DFT results

sodium strontium aluminum phosphide (Na$_{3}$Sr$_{3}$AlP$_{4}$) (P6$_{3}$mc) | r²SCAN+rVV10 | m$_{e}$* (∥ ab) 0.34 m0 | m$_{e}$* along c 0.44 m0